First-principles data

DFT (LDA) gives ScZr3Co8 [R3m] a mean density of states in a window of roughly ±0.4 eV centred on E_F of 1.266 states/eV per atom.

DFT (LDA) predicts that NbPt4Se8Te2 [P3m1] (+1.6% biaxial strain in the (0001) plane) has a mean density of states in a window of roughly ±0.4 eV centred on E_F of 0.381 states/eV per atom.

optPBE-vdW predicts that NiSb4Te7 [P-3m1, No. 164] (remark: doubtful: the average over energy may be far from the value at the Fermi level itself, and can even change the other way) has a mean density of states in a window of roughly ±0.4 eV centred on E_F of 0.469 states/eV per atom.

DFT-PBEsol gives VGe2 [Pnma] a mean density of states in a window of roughly ±0.4 eV centred on E_F of 0.714 states/eV per atom.

DFT (LDA) predicts that C24H12Cl4N4O2S8 [P-1, No. 2] (at 6 GPa) has a mean density of states in a window of roughly ±0.4 eV centred on E_F of 0.066 states/eV per atom.

WC predicts that AuSnBi [P-43m] (remark: doubtful) has a mean density of states in a window of roughly ±0.4 eV centred on E_F of 0.510 states/eV per atom.

WC gives intermetallic Ti5Ru6 [Immm, No. 71] (-1% biaxial strain in the (100) plane) a mean density of states in a window of roughly ±0.4 eV centred on E_F of 0.705 states/eV per atom.

rev-vdW-DF2 predicts that TaNb2MoS8 (tantalum niobium molybdenum sulfide) [Pmm2, No. 25] (at 1 GPa) has a mean density of states in a window of roughly ±0.4 eV centred on E_F of 0.591 states/eV per atom.

DFT-PBEsol predicts that intermetallic Fe2Pd9Bi [I4/mmm, No. 139] (at 10 GPa) (remark: not the ground state) has a mean density of states in a window of roughly ±0.4 eV centred on E_F of 0.878 states/eV per atom, a spin polarization P close to the Fermi level of -45.89 % and a largest local magnetic moment (spin contribution) of 3.327 Bohr magnetons.

DFT-r2SCAN predicts that Pd3Pt3Ge8 (palladium platinum germanide) [P2/m, No. 10] has a mean density of states in a window of roughly ±0.4 eV centred on E_F of 0.337 states/eV per atom.

r2SCAN+SOC predicts that ZrNbHg6 [Amm2] has a mean density of states in a window of roughly ±0.4 eV centred on E_F of 0.616 states/eV per atom.

DFT-r2SCAN gives La2Rh2SiGeN2 [Imma, No. 74] (at 5 GPa) a mean density of states in a window of roughly ±0.4 eV centred on E_F of 0.337 states/eV per atom.